Computed values

Formula & Space group & Functional & Remark & Result \\
\hline
tetragonal rutile vanadium(IV) oxide & - & r²SCAN & - & largest atomic moment 0.89 μB; magnetisation 0.40 T; size of the spin polarisation at Fermi level 100 % \\
barium diazenide & Immm, #71 & r²SCAN & - & largest atomic moment 0.30 μB; magnetisation 0.00 T; lead of parallel spins over the best other order -23 meV per magnetic atom \\
La2Cu & I4/mcm, #140 & r²SCAN & the magnetic order is undecided & largest atomic moment 0.09 μB; magnetisation 0.06 T; size of the spin polarisation at Fermi level 13 %; lead of parallel spins over the best other order 3.5 meV per magnetic atom \\
LuMnB2 & Pnma, #62 & r²SCAN & - & largest atomic moment 2.40 μB; size of the spin polarisation at Fermi level 0.0 % \\
Ac3As & P-6m2 & r²SCAN & - & largest atomic moment 0.15 μB; magnetisation 0.00 T; size of the spin polarisation at Fermi level 0.0 %; lead of parallel spins over the best other order -51 meV per magnetic atom \\
UHfZr2N4 & R3m, #160 & r²SCAN & the magnetic order is undecided & largest atomic moment 1.58 μB; magnetisation 0.24 T; size of the spin polarisation at Fermi level 16 %; lead of parallel spins over the best other order 1 meV per magnetic atom \\
Lu2N & R-3m, #166 & r²SCAN & the magnetic order is undecided & largest atomic moment 0.34 μB; magnetisation 0.00 T; size of the spin polarisation at Fermi level 0.0 %; lead of parallel spins over the best other order -3.3 meV per magnetic atom \\
MnZn2P2 & P-3m1, #164 & r²SCAN+rVV10 & - & largest atomic moment 4.33 μB; magnetisation 0.00 T; lead of parallel spins over the best other order -36 meV per magnetic atom \\